{"formula": "Co2Cu5Al", "sg": "R-3m", "case": "+1.5% uniaxial strain along [0001]", "xc": "PBEsol", "magnetic moment per atom [μB per atom]": 0.39}
{"formula": "CaCu5-type YCo5", "case": "+2.25% [11-20]/[1-100] shear strain", "xc": "PBEsol", "magnetic moment per atom [μB per atom]": 1.14, "lab value": "unstrained YCo5 (CaCu5 type, P6/mmm): saturation moment per atom 1.39 μB (4.2 K)"}
{"formula": "FeNiAs", "sg": "P-62m", "case": "spins up-up-down", "xc": "optB86b-vdW", "magnetic moment per atom [μB per atom]": 0.14}
{"formula": "hexagonal MnNiSn", "sg": "No. 194", "xc": "PBEsol", "magnetic moment per atom [μB per atom]": 1.10}
{"formula": "tetragonal ScFeO3", "sg": "No. 99", "xc": "r²SCAN+rVV10", "magnetic moment per atom [μB per atom]": 0.00}
{"formula": "tetragonal Ta2FeCu", "sg": "No. 123", "xc": "PBEsol", "magnetic moment per atom [μB per atom]": 0.24}
{"formula": "tetragonal Mn2PtNiN", "sg": "No. 123", "case": "10 GPa", "xc": "TM", "magnetic moment per atom [μB per atom]": 1.49}
{"formula": "hexagonal NbCo2", "sg": "No. 194", "case": "biaxially strained by -1.6% in the (0001) plane", "xc": "PBEsol", "remark": "doubtful", "magnetic moment per atom [μB per atom]": 0.03}